Relaxed structures from a DFT study of the reaction AlH(CH3)2* → AlH(CH3)* + CH3* on Al/Ir-terminated IrAl(110) precovered with 7.8 CH3 per nm²

They can include metastable forms and reference structures, such as a clean host or a free molecule. Learned potentials proposed many of the starting structures, and made any amorphous part.

A slab (Al32C8H24Ir32), relaxed in rev-vdW-DF2 with the first 32 atoms held:
96
Lattice="10.4141 0 0 -3.4714 9.8185 0 0 0 25" pbc="T T F"
Ir 0.868 1.227 6
Al 3.471 1.227 6
Ir 6.075 1.227 6
Al 8.678 1.227 6
Al 0 3.682 6
Ir 2.604 3.682 6
Al 5.207 3.682 6
Ir 7.81 3.682 6
Ir -0.868 6.136 6
Al 1.736 6.136 6
Ir 4.339 6.136 6
Al 6.943 6.136 6
Al -1.736 8.591 6
Ir 0.868 8.591 6
Al 3.471 8.591 6
Ir 6.075 8.591 6
Al 0 0 8.126
Ir 2.604 0 8.126
Al 5.207 0 8.126
Ir 7.81 0 8.126
Ir -0.868 2.455 8.126
Al 1.736 2.455 8.126
Ir 4.339 2.455 8.126
Al 6.943 2.455 8.126
Al -1.736 4.909 8.126
Ir 0.868 4.909 8.126
Al 3.471 4.909 8.126
Ir 6.075 4.909 8.126
Ir -2.604 7.364 8.126
Al 0 7.364 8.126
Ir 2.604 7.364 8.126
Al 5.207 7.364 8.126
Ir 0.898 1.205 10.2
Ir 6.09 1.22 10.187
Ir 2.57 3.705 10.193
Al 5.209 3.686 10.244
Ir 7.814 3.682 10.215
Ir -0.872 6.14 10.216
Ir 4.317 6.149 10.198
Ir 0.88 8.585 10.206
Ir 6.069 8.594 10.204
Al 3.475 1.222 10.252
Al 8.693 1.239 10.287
Al -0.032 3.699 10.326
Al 1.715 6.137 10.319
Al 6.963 6.108 10.348
Al -1.731 8.57 10.324
Al 3.478 8.599 10.294
Ir 4.351 2.428 12.211
Ir -0.863 2.448 12.349
Ir 6.012 4.807 12.346
Ir 2.653 0.033 12.393
Ir 7.855 0.01 12.351
Al 1.748 2.451 12.39
Al 6.986 2.457 12.404
Ir 0.863 4.896 12.43
Al 3.461 4.921 12.424
Al -0.022 7.318 12.409
Ir 7.816 7.342 12.424
Ir 2.627 7.393 12.396
Al 5.224 7.364 12.378
Al -3.442 9.817 12.41
Al 1.761 9.816 12.385
Al 8.604 4.862 13.266
C -0.165 1.788 14.324
C 5.037 4.867 14.326
C 7.292 0.585 14.39
C 2.939 0.049 14.544
H 3.941 4.753 14.496
C 2.802 7.424 14.546
C 7.418 7.676 14.533
H -0.143 0.705 14.562
H 7.31 1.663 14.639
C 1.008 4.805 14.583
H 6.318 0.21 14.737
H 0.81 2.167 14.67
H 6.871 8.596 14.795
H 3.587 0.873 14.873
H 5.457 4.015 14.872
H 2.004 4.485 14.928
H 5.286 5.8 14.85
H 3.707 7.946 14.875
H -0.097 8.927 14.914
H 8.065 0.119 15.02
H 1.962 0.171 15.028
H 9.478 2.201 14.986
H 0.284 4.1 14.988
H 0.808 5.79 15.018
H 2.812 6.418 14.97
H 6.853 6.841 14.955
H -2.026 7.723 15.043
H 1.938 7.952 14.981
C 8.382 4.754 15.264
H 7.327 4.897 15.531
H 8.683 3.78 15.678
H -1.453 5.524 15.796
